Calculated properties

r²SCAN molecular dynamics run on clean (110)-oriented copper surface, recoil ejection of Cu from the surface, 4.723 eV of kinetic energy imparted along the outward normal to the outermost Cu, bound to the surface by 7 Cu–Cu bonds, 0.72 nm² supercell at 0 K, one MD run finished: m(Cu) within the atomic spheres at t = 14.92 fs = 0.00 μ_B, m(Cu) within the atomic spheres at t = 30.73 fs = 0.00 μ_B, m(Cu) within the atomic spheres at t = 45.58 fs = 0.00 μ_B, m(Cu) within the atomic spheres at t = 66.41 fs = 0.00 μ_B, m(Cu) within the atomic spheres at t = 87.26 fs = 0.00 μ_B, m(Cu) within the atomic spheres at t = 118.49 fs = 0.00 μ_B